DFT results

K2Mg3SiP4 (C222) by PBEsol (remark: without LO-TO splitting) => highest phonon wavenumber at q = 0 (without LO–TO splitting) 426 1/cm
MgZn₂CdTe₄ (Pm, no. 6) by r2SCAN => formation enthalpy -0.7 eV/atom